First-principles data

| compound | system | expt. | method | superconducting Tc within the isotropic approximation to Eliashberg theory [K] | superconducting pairing gap [meV] |
|---|---|---|---|---|---|
| fcc Pb | mu star: 0.09 | superconducting temperature = 7.22 K (cubic) | isotropic Eliashberg theory in PBEsol | 5.5 | 0.970 |